Computed values

Calculations on RuSbTe4 in P2/m with r²SCAN+rVV10 yield a volume of 28 Å³/atom.